Calculated properties

## Mg3Cu4Al (space group I4/mmm)
r2SCAN results
density of states N(E) averaged over approximately EF ± 0.2 eV: 0.227 states/eV per atom

## cesium trichlorovanadate(II) (CsVCl3) (space group P6_3/mmc), +1.5% biaxial strain in (0001), no Poisson relaxation
N12 results
remark: doubtful: the run may have ended in a false, metastable or unconverged electronic or spin state
net spin moment: 0.45 μ_B/atom

## V4Mo (space group R-3m)
PBEsol results
atomic volume: 13.4 Å³ per atom

## Sc3Ga3WO12 (space group R3)
MN12-SX results
calculated energy gap: 5.19 eV

## vanadium(II) selenide (VSe) (space group P6_3/mmc)
LDA results
remark: not the ground state
net spin moment: 1.19 μ_B/atom

## Nb2MoIr (space group P4/mmm)
r2SCAN results
atomic volume: 16.4 Å³ per atom

## MnGa2BiO8 (space group Cmmm)
optB86b-vdW+U results
net spin moment: 0.17 μ_B/atom

## molybdenum mononitride (MoN) (space group P6_3/mmc), uniaxial strain ∥ [1-100]: +2.4%
PET-OMat-S (machine-learned potential) results
strain energy per atom: 8.096 meV per atom
σ_uniaxial (tensile > 0): 10.59 GPa